| Crystal | Symmetry | System | Method | Remark | Result |
|---|---|---|---|---|---|
| CuSn2Sb3 | #9 | bismuth-on-tin substitution (BiSn) (site 2 of 2), 1-in-12 replacement | r2SCAN+SOC | - | DOS near E_F (about ±0.4 eV) 0.182 states/eV per atom |
| BaSrCa4P4 | #12 | - | HSE06 hybrid DFT | - | calculated E_g 2.3 eV |
| Y2Ni6B | #225 | - | r2SCAN meta-GGA | - | volume per atom 13 Å3/atom |
| RhCu2Al3(11-20) | #164 | 8.4 Å thick film | HSE06 hybrid DFT | doubtful | DOS near E_F (about ±0.2 eV) 0.295 states/eV per atom |
| LiVSi2O6 | #15 | - | r2SCAN meta-GGA | - | min. internuclear distance 1.599 Å |
| MgYSc(100) | #129 | 5.0 Å thick film | optB88-vdW | doubtful: it includes the strain energy of another functional's geometry | surface energy 1.2 J m⁻² |
| IrCo(11-20) | #187 | 4.0 Å thick film | HSE06 hybrid DFT | doubtful | workfunction 4.8 eV |
| Ta2NbMo5 | I4/mmm | (100) surface, 11.2 Å film | HSE12s | - | calculated E_g 0.0 eV |
| Ca2PtPdSn4 | #38 | gold-on-palladium substitution (AuPd), 1-in-4 replacement | HSE12s | - | DOS near E_F (about ±0.4 eV) 0.281 states/eV per atom |
| La2GeMoO8 | #82 | neutral lanthanum-site vacancy (VLa) (site 2 of 2), 24-atom simulation cell | r2SCAN+rVV10 | - | total magnetic moment per cell 3 μB; largest single-site spin moment (m_max) 0.614 μB |
| Ba2Pt4Ga3Sb | #21 | neutral antimony-on-platinum antisite defect (SbPt) (site 1 of 3), relative to the pure elements, supercell of 30 atoms | rMS-RPBEl | doubtful: it includes the strain energy of another functional's geometry | E_form 0.7 eV |
| Zr2MoGe2 | P4/mbm | Hf substituting for Zr, 1 in 12 | GGA-PBEsol | - | DOS near E_F (about ±0.4 eV) 0.382 states/eV per atom |